HSE gives the point defect N_{B} in hexagonal boron nitride (at the measured lattice, charge +1, spin 1/2, about D3h symmetry, nucleus: B with 3 N at 1.42 to 1.48 Å, 2.5 Å from the atom with the most spin, mean of 6 alike) a quadrupole coupling eQVzz/h of ¹¹B of 3.43 MHz, a field-gradient asymmetry η of 0.44, a net spin on the atom (in its Voronoi cell) of 0.011 electrons, a net s spin on the atom (in its PAW sphere) of -0.001 electrons and a net p spin on the atom (in its PAW sphere) of 0.002 electrons. r²SCAN predicts that Zr dissolved interstitially in a-SiCN:H with 39% H (charge state +3, averaged over the lowest-energy site in each cell) (remark: this method missed its lab check; the glass is a bond-switching model) has a distance from Zr to its nearest atom of 2.07 Å. transition-state theory on r2SCAN+rVV10 predicts that the etch step (*O)3SiCl + H2O(g) → (*O)2SiCl(OH) + *OH (H2O breaking the Si-O back bond) on (101) surface of α-cristobalite SiO2 with 4.9 chlorine atoms per square nanometer (cell area 1.63 nm²) (remark: this method missed its lab check on barriers) has a log10 of the rate of crossing the barrier in s⁻¹ (from the gas at 1 Torr, per free site, 25 °C) of -15.3, a log10 of the rate of crossing the barrier in s⁻¹ (from the gas at 1 Torr, per free site, 250 °C) of -7.8, a log10 of the rate of crossing the barrier in s⁻¹ (from the gas at 1 Torr, per free site, 600 °C) of -3.7, a log10 of the rate constant of crossing the barrier in s⁻¹ (from the adsorbed state, 25 °C) of -10.2, a log10 of the rate constant of crossing the barrier in s⁻¹ (from the adsorbed state, 250 °C) of -1.1 and a log10 of the rate constant of crossing the barrier in s⁻¹ (from the adsorbed state, 600 °C) of 3.7. transition-state theory with Eckart tunneling on PW6B95-D3(BJ)//ωB97X-D3(BJ) predicts that the gas-phase oxidative addition IrCp + NH3 → IrH(NH2)Cp (remark: the same calculation in ωB97M-V missed its lab check on rates; in ωB97M-V at 300 °C it's limited by collisions, so only an upper bound; needs a change of spin, so may be far slower; overstated, as the saddle lies below the reactants; may be far slower at low pressure; strong spin-orbit coupling is left out) has a log10 of the rate constant in cm³ molecule⁻¹ s⁻¹ (100 °C, triplet path, high-pressure limit) of -9.3, a log10 of the rate constant in cm³ molecule⁻¹ s⁻¹ (200 °C, triplet path, high-pressure limit) of -9.2, a log10 of the rate constant in cm³ molecule⁻¹ s⁻¹ (300 °C, triplet path, high-pressure limit) of -9.2 and a log10 of the rate constant in cm³ molecule⁻¹ s⁻¹ (400 °C, triplet path, high-pressure limit) of -9.2. RPBE predicts that a C adatom on Ag(100) (remark: not checked against measurements) has an adsorption energy from the free atom (negative if bound) of -3.783 eV. r²SCAN predicts that the (P_{C} + C_{i}) complex in 4H-silicon carbide (hexagonal C site, spin moment 1 μB in charge state 0 and 0 μB in charge state -1) (remark: from an extrapolated curve; such barriers missed their lab check, and real ones can be far lower) has a classical capture barrier from the configuration-coordinate curves (hole capture at charge -1) of 1.84 eV. GGA-PBEsol gives Co (Fm-3m) (in tension along [100], other stresses relaxed) a strain energy (at 1% tensile strain) of 0.7 meV/atom, a strain energy (at 2.5% tensile strain) of 4.2 meV/atom, a strain energy (at 5% tensile strain) of 16.2 meV/atom, a strain energy (at 7.5% tensile strain) of 35.3 meV/atom, a strain energy (at 10% tensile strain) of 61.4 meV/atom and a strain energy (at 12.5% tensile strain) of 95.0 meV/atom. r2SCAN on HSE06 geometries predicts that the (Sc_{Hf} + W_{Hf}) complex in monoclinic hafnium oxide (charge 0, spin 1/2, about C1 symmetry, nucleus: W with 7 O at 1.90 to 2.22 Å, part of the defect and with the most spin) has a net spin on the atom (in its Voronoi cell) of 0.745 electrons. r2SCAN ΔSCF on r2SCAN+rVV10 geometries predicts that a surface Ir atom (bonded to 9 Ir, and to Sn of the adsorbate; level with the adsorbate-free surface's top heavy atom) beside intact adsorbed SnCl4 on pristine Ir(111) (coverage = 0.98/nm2) (remark: its lab check passed, but had no case like this; partly dissociated, with a bond stretched by over 18%; at best metastable, as a reacted form is lower) has a core-level Ir 4f7/2 binding energy (from the Fermi level, calibrated to one measured line) of 60.24 eV, a core-level Ir 4f7/2 binding-energy shift (relative to the substrate's own line) of -0.57 eV, an initial-state part of the Ir 4f7/2 shift (relative to the substrate's own line) of -0.69 eV and a final-state (screening) part of the Ir 4f7/2 shift (relative to the substrate's own line) of 0.12 eV. HSE predicts that the point defect Br_{O} in monoclinic gallium oxide (at the O site with 3 Ga neighbors (average distance 1.91 Å), spin moment 1 μB in the +2 charge state and 0 μB in the +1 charge state) (remark: one charge is never the lowest (negative U); from an extrapolated curve; such values missed their lab check) has a relaxation energy (charge +2, from the geometry of charge +1) of 0.94 eV and a Huang Rhys factor (charge +2, from the geometry of charge +1) of 29. HSE06 ΔSCF on r2SCAN+rVV10 geometries gives a C atom (in C4H13N2OTi; bonded to 3 H and N; C-N 1.44 Å; one of 2 alike) of the adsorbed product of the step O-Ti(NMe2)3* + H2O → O-Ti(NMe2)2(OH)* + HNMe2 (earlier: Ti(NMe2)4 binds at O-H and loses NMe2 as HNMe2) on amorphous Ta2O5 with 4.7 OH groups/nm² (coverage = 0.79/nm2) (remark: not checked against measurements; one small patch, and a learned potential made the glass; the surface is metastable, as it has a lower form; the product may have lower forms) a core-level C 1s binding-energy shift (relative to C bonded to 3 H and N in gaseous Ti(NMe2)4, a mean over 8 such atoms) of -0.24 eV. DD-RSH-CAM gives Br on Sb's site in Al8SbAs7 (F-43m) (an ordered alloy) a distance from the Br atom to its nearest neighbour, Al (charge +2) of 2.69 Å, a displacement of the Br atom from the lattice site (charge +2) of 0.03 Å, a distance from the Br atom to its nearest neighbour, Al (charge 0) of 2.62 Å and a displacement of the Br atom from the lattice site (charge 0) of 0.12 Å. r²SCAN gives (100) cleavage through a layer of substitutional Fe on Mo sites in molybdenum (Im-3m, cubic) (2.52 Fe atoms/nm² (1 per 4 primitive surface cells), charge-neutral supercell, cleaved between atomic layers 1.58 Å apart, Fe on the relaxed cleavage surface) (remark: not fully relaxed; r2SCAN probably overstates the clean faces' magnetism) a work function (of the face with Fe) of 3.70 eV. GGA-PBEsol predicts that the band of the bend of OH bonded to Al and In (one mode per cell) at the reacting site before the step O-H* + O-AlMe2* → (O)2AlMe* + CH4 (earlier: AlMe3 monomer binds at O-H and loses Me as CH4) on amorphous InGaZnO4 with 6.9 OH/nm² (1.2 nm² surface cell) (remark: such values missed their lab check in r2SCAN+rVV10; one small patch, and a learned potential made the glass) has a harmonic wavenumber of 784 cm-1. PBEsol on rescaled r2SCAN geometries predicts that the Ru_Cu-O_i pair in copper dialuminide (I4/mcm, tetragonal) (θ-type cell of 96 sites, r = 3.82 Å, 1 common host neighbour, 4 Al around O) (remark: not checked against measurements) has a binding energy (positive if they attract) of 0.122 eV. r²SCAN gives an O atom (bonded to 3 Ga; 2.43 Å from the defect) at interstitial H (charge -1; as H on metal; nearest metals Ga at 1.6 Å, Ga at 2.3 Å, Ga at 2.8 Å, Ga at 2.9 Å and Zn at 3.0 Å) in Ga-Zn-O in the amorphous phase (Ga:Zn at. ratio 5:1) (remark: such values missed their lab check; a learned potential made the glass; usually not the lowest form at this charge) a quadrupole coupling C_Q of ¹⁷O of 5.50 MHz and a field-gradient asymmetry η of 0.74. r²SCAN gives N_O defect near the interface between amorphous HfO2 and the amorphous InGaZn4O7 beneath it (a-HfO2 side, 0.7 Å from interface 2, site with 3 Hf nearest neighbors) (remark: one site in one model; the defect moves or rebonds away from this site; includes a wider rearrangement of the stack; not converged with the cell's size; its depth differs with its charge; the same calculation in HSE06 missed its lab check) an effective correlation energy U (charge +4) of 0.68 eV and an effective correlation energy U (charge +3) of -0.37 eV. RPBE//rev-vdW-DF2 predicts that the elementary step AlH(CH3)2* → Al(CH3)2* + H* on the Al/Sc-terminated Al3Sc(111) surface precovered by 2.5 Me-amd nm⁻² (2.03 nm² cell, Me-amd: N,N'-dimethylacetamidinate) (remark: this method puts whole depositions too far uphill) has a reaction energy (each species adsorbed separately) of -0.26 eV. HISS + one-dimensional multiphonon theory with HSE06 coupling gives the point defect Se_{O} in monoclinic zirconia (at the O site with 3 Zr neighbors (average distance 2.09 Å), spin moment 0 μB in the +8 charge state and 1 μB in the +7 charge state) (remark: it has rearranged away from the named sites; one charge is never the lowest (negative U); an unsure charge correction; one vibration describes it poorly; from an extrapolated curve; other routes probably dominate; depends on where the coupling is taken; such values missed their lab check badly, and real capture can be far faster) a direct multiphonon capture cross-section at 300 K (electron capture at charge +8) of 1.6e-22 cm². PBE0-D3(BJ) on r2SCAN+rVV10 geometries predicts that the reaction Nb-O + NH3 → Nb-NH2 + H-O of one molecule with one Nb-O bond in a-Nb2O5 (site selected for a low-lying product state, Nb–O distance 1.86 Å, first shell of 5 O for the attacked Nb and 2 Nb for the leaving O, Nb–O–Nb = 110°) (remark: the same calculation in r2SCAN+rVV10 missed its lab check on reaction energies; a learned potential made the glass; other bonds change too; the search is unsure in glasses with a metal; the attacked bond doesn't fully break; counted from a lower form of the glass) has a reaction energy (from the free gas and the empty glass, negative if favourable) of -1.07 eV. HSE06 on r2SCAN+rVV10 geometries predicts that wurtzite Al0.75Sc0.25N with Mg on 4.17% of the cation sites and Si on 4.17% of the cation sites (stress-free, one quasi-random Al32Sc12Si2Mg2N48 cell, uniform polarization reversal through the layered hexagonal structure) has a theoretical band gap (at the transition state) of 3.21 eV. r2SCAN+rVV10 predicts that the H interstitial near the amorphous SiO2/monolayer MoS2 interface (0.4 Å into monolayer MoS2 from interface 2, bonded to 1 O in charge state +1 and to 1 S in charge state -1) (remark: one site in one model; not converged with the cell's size; the same calculation in HSE06 missed its lab check) has a transition level above valence band of monolayer MoS2 (0/-1) of 1.57 eV. HSE06 on r2SCAN geometries predicts that an O atom (bonded to 4 In at 2.05 to 2.23 Å) in In-Zn-O in the amorphous phase (In:Zn at. ratio 2:1) (pristine, quenched model 8) (remark: such values missed their lab check; a learned potential made the glass; the sign means little, as η is near 1) has a quadrupole coupling C_Q of ¹⁷O of 1.95 MHz. DD-PBE0 on HSE06 geometries gives vanadium on the Ti site in rutile titanium dioxide (charge -1, spin 1, about D2h symmetry, nucleus: Ti with 6 O at 1.89 to 2.00 Å, 2.92 Å from the atom with the most spin, mean of 2 alike) a net spin on the atom (in its Voronoi cell) of 0.023 electrons. HSE gives the (N_{O} + H_{i}) complex in theta-alumina (charge -1, spin 1/2, on the O site with 3 Al at a mean 1.83 Å, about Cs symmetry, nucleus: Al with 6 O at 1.82 to 2.01 Å, 4.1 Å from the atom with the most spin, mean of 2 alike) (remark: this charge is never the stable one) a quadrupole coupling eQVzz/h of ²⁷Al of -4.11 MHz, a field-gradient asymmetry η of 0.68, a net spin on the atom (in its Voronoi cell) of 0.007 electrons, a net s spin on the atom (in its PAW sphere) of 0.004 electrons, a net p spin on the atom (in its PAW sphere) of 0.002 electrons and a net d spin on the atom (in its PAW sphere) of 0.001 electrons. PBEsol on r2SCAN geometries gives rhenium in place of an zirconium atom in amorphous Zr41Si11N48 (sample mean, one value per site) (remark: not checked against measurements; a learned potential made the glass; some hops don't start from their lowest state; sites were chosen for an easy hop of the host's atom) a binding energy to a neighbouring Zr vacancy (positive if they attract) of -0.13 eV, a barrier to hop into a neighbouring Zr vacancy of 1.90 eV and an activation energy of the vacancy hop relative to Zr's own (barrier difference less binding) of -0.34 eV. transition-state theory on rev-vdW-DF2//r2SCAN+rVV10 predicts that the reaction MeOH → OMe* + H* (dissociative adsorption) on bare wurtzite ZnO(10-10) (1.34 nm² cell) (remark: r2SCAN+rVV10 missed its lab check on barriers) has a log10 of the rate constant of crossing the barrier in s⁻¹ (from the adsorbed state, 100 °C) of 6.3, a log10 of the rate constant of crossing the barrier in s⁻¹ (from the adsorbed state, 200 °C) of 7.8, a log10 of the rate constant of crossing the barrier in s⁻¹ (from the adsorbed state, 300 °C) of 8.8 and a log10 of the rate constant of crossing the barrier in s⁻¹ (from the adsorbed state, 400 °C) of 9.5. PBEsol on HSE06 geometries gives an O vacancy (charge 0; 5.9 Å into the monoclinic HfO2 from the interface; nearest its centre are Hf at 2.0 Å, Hf at 2.0 Å and Hf at 2.1 Å) in a stack of monoclinic HfO2(001) film on an amorphous SiO2 substrate (remark: atoms' shifts narrowly missed their lab check; one small model of the interface) an initial-state Hf 4f binding-energy shift caused by the defect (one atom 3.7 Å from the defect's centre) of 0.03 eV. rev-vdW-DF2//r2SCAN+rVV10 predicts that the reaction N-H* + HfBr4 → N-HfBr3* + HBr (first ligand exchange) on β-Si3N4(0001) surface with 6.0 NH2/nm² and 6.0 NH/nm² (1.50 nm² supercell) (remark: not checked against measurements) has an adsorption energy before reaction (negative if bound) of -0.99 eV. harmonic transition-state theory on r2SCAN+rVV10//rev-vdW-DF2 predicts that the reaction SiH3N(CH3)2* → SiH2N(CH3)2* + H* on Si-terminated tetragonal WSi2(112) precovered with 6.4 Br per nm² (1.24 nm² cell) (remark: the same calculation in rev-vdW-DF2 missed its lab check on clean surfaces' barriers; the layer has a lower arrangement that the search missed; the surface itself rearranges; the layer rearranges into a higher form than its reference, and a lower one may exist; DFT didn't follow the whole path; may be too fast, as any rise to the separated fragments isn't counted) has a log10 of the reaction probability per collision from the gas (300 °C, if the layer doesn't block it) of -11.0. binary-encounter-Bethe (BEB) theory on G0W0 levels//ωB97X-D3(BJ) gives gaseous GeMe2(SiH3) (name: dimethyl(silyl)germanium) (remark: not checked against measurements) an electron-impact ionization rate coefficient (Maxwellian electrons, kT = 2 eV) of 7.8e-16 m³/s, an electron-impact ionization rate coefficient (Maxwellian electrons, kT = 3 eV) of 5e-15 m³/s, an electron-impact ionization rate coefficient (Maxwellian electrons, kT = 5 eV) of 2.7e-14 m³/s and an electron-impact ionization rate coefficient (Maxwellian electrons, kT = 10 eV) of 1.3e-13 m³/s. r²SCAN gives Ge diffusion by exchange with a vacancy in IrAl (Pm-3m, cubic) (Al-site substitutional–vacancy pair, vacancy also on the Al site) a Bader charge of Ge (at the transition state) of 0.69 e, a magnetic moment of Ge (at the transition state) of 0 μB, a relaxation volume (at the transition state) of 2.1 Å³, a shortest Ge-Ir distance (at the transition state) of 2.54 Å and a shortest Ge-Al distance (at the transition state) of 3.00 Å.